First-principles data

| Formula | Symmetry | Method | Result |
|---|---|---|---|
| monoclinic TlLiSSe | Cc, no. 9 | HSE | volume 25 Å³ per atom |
| tetragonal AlCaBa2 | P4mm, no. 99 | MACE-MPA-0 (machine-learned potential) | elastic constant C44 10.37 GPa; Poisson's ratio (Hill average) 0.240; longitudinal speed of sound in a polycrystal 2.916 km/s; transverse speed of sound in a polycrystal 1.706 km/s; elastic Debye temperature 160.7 K |